First-principles data

| compound | case | functional | remark | result |
|---|---|---|---|---|
| CHOH* on mixed Ru/Si-terminated RuSi(110) (CsCl structure) | - | rev-vdW-DF2 | this method missed its lab check | formation energy (against CH4(g), H2O(g) and H2(g)) 1.64 eV |
| CH2CHC adsorbate on Rh(111) | - | optB88-vdW//rev-vdW-DF2 | the same calculation in rev-vdW-DF2 missed its lab check | formation energy (against CH4(g) and H2(g)) 2.64 eV |
| Co(CH3CH(CH3)NCHCNCH(CH3)CH3) adsorbed on Co/Si-terminated CoSi(100) precovered with 12.8 Si per nm² | A = 1.56 nm² | optB88-vdW//rev-vdW-DF2 | the same calculation in rev-vdW-DF2 missed its lab check on clean surfaces | formation energy (against Co(s), CH4(g), NH3(g) and H2(g)) 5.56 eV; change in adsorption energy from the clean surface (positive if weaker) -0.40 eV |
| PH on Si-terminated h-MoSi2(10-11) | - | optB88-vdW//rev-vdW-DF2 | the same calculation in rev-vdW-DF2 missed its lab check | formation energy (against PH3(g) and H2(g)) -0.92 eV |